Calculated properties

| compound | symmetry | method | result |
|---|---|---|---|
| Bi₂Cu₂HfO₄Se₂ | I4/mmm | r2SCAN | conduction-band effective mass 0.23 m_e |
| Li2AuVO2 | P-3m1 | r2SCAN | theoretical E_gap 0.00 eV |
| Ti₃W₂O₁₂ | Pbcn | r2SCAN shifted to the HSE06 gap | direct-transition absorption onset at α = 1 × 10⁴ cm⁻¹ 3.90 eV; theoretical optical absorption onset relative to E_g 0.18 eV; direct-transition absorption onset at α = 10 × 10⁴ cm⁻¹ 4.36 eV; coefficient of direct absorption for 589 nm light 0.00 per μm; maximum theoretical PV efficiency for a 0.5-micrometer-thick absorber (direct absorption only) 0.1 % |
| Pd₈Cu | I4/mmm | r2SCAN | bulk modulus K 177 GPa |
| Hf₅Co₄Zn | P4/mmm | r2SCAN with spin–orbit coupling | magnetocrystalline anisotropy coefficient 0.79 MJ/m³; magnetocrystalline anisotropy energy 0.20 meV per magnetic atom |
| Ag2Au2Ga3 | C2/m | r2SCAN | volume per atom 18.3 A^3/atom |
| FrNi(SeO₄)₂ | P-1 | r2SCAN+U | VB1–VB2 splitting in the spin channel of the VBM 0.14 eV |
| Cs₂Mg(SCN)₄·2H₂O | C2/c | r2SCAN+rVV10 | band gap pressure coefficient -74.1 meV/GPa; theoretical dE_g/d ln V 1.41 eV; theoretical V(∂E_g^dir/∂V) 1.45 eV; bulk modulus (K) 19.1 GPa |